CF3C(O)CC(CF3)O adsorbed on Rh(211) by rev-vdW-DF2 => smallest bond length between O of the adsorbate and Rh of the surface 2.08 Å, smallest bond length between C of the adsorbate and Rh of the surface 2.02 Å, maximum O-C bond length within the adsorbate 1.38 Å, max. C-C bond length (adsorbate) 1.54 Å, maximum C-F bond length within the adsorbate 1.36 Å
reaction GeF2I2⁺(g) → GeFI2⁺(g) + F(g) by ωB97M-V//ωB97X-D3(BJ) (remark: not checked against measurements) => ΔE_diss(0 K) 2.95 eV
ferroelectric LiTaO3 in R3c, interstitial Ru atom (Ru(i)) by DD-RSH-CAM (remark: a lower state may be missing; less sure for a partly filled d or f shell; this method missed its lab check) => (4+/5+) charge transition level above the VBM 2.13 eV, (4+/5+) charge transition level below the CBM 4.49 eV, (3+/4+) charge transition level above the VBM 2.99 eV, (3+/4+) charge transition level below the CBM 3.63 eV, (2+/3+) charge transition level above the VBM 3.62 eV, (2+/3+) charge transition level below the CBM 3.01 eV
Ti:Hf0.5Zr0.5O2 in the non-polar Pbcn phase, 6.25% Ti on cation sites, 0% biaxial strain relative to the polar phase's (001) plane, lowest-energy orientation for this phase, one Hf15Zr15Ti2O64 SQS cell by DFT (r2SCAN) (remark: not checked against measurements) => total energy relative to the ferroelectric orthorhombic (Pca2_1) film 46.8 meV per formula unit